Q: What does HISS give for Au on Si's site next to Se on Si's site in diamond cubic Si (Fd-3m) (net spin 2 μB at charge +1 and 1 μB at charge 0) (remark: the spin is unsure; such values missed their lab check)?
A: The lattice relaxation energy in charge state +1, starting from the relaxed structure of charge state 0 is 0.19 eV, the Huang–Rhys factor on the q = +1 potential energy surface, starting from the q = 0 structure is 12, the effective phonon energy ħΩ in charge state +1, along the +1/0 configuration coordinate is 16 meV, the lattice relaxation energy in charge state 0, starting from the relaxed structure of charge state +1 is 0.17 eV, the Huang–Rhys factor on the q = 0 potential energy surface, starting from the q = +1 structure is 11 and the effective phonon energy ħΩ in charge state 0, along the +1/0 configuration coordinate is 15 meV.

Q: What does HISS give for Ir on Zr's site in monoclinic ZrO2 (P21/c) (net spin 0 μB at charge -1 and 1 μB at charge -2) (remark: a lower electronic state was found; one charge is never the lowest (negative U); from an extrapolated curve; such values missed their lab check)?
A: The lattice relaxation energy in charge state -2, starting from the relaxed structure of charge state -1 is 1.97 eV.